{"formula": "Ni", "sg": "Fm-3m", "case": "titanium–vacancy pair, in the lowest form on its migration path", "xc": "PBEsol", "local moment of the impurity atom [μ_B]": -0.3, "change in total magnetic moment due to the defect [μ_B]": -4.2}
{"formula": "fcc Pt", "case": "nickel–vacancy pair, in the lowest form on its migration path", "xc": "PBEsol", "local moment of the impurity atom [μ_B]": 0.7, "change in total magnetic moment due to the defect [μ_B]": 2.2}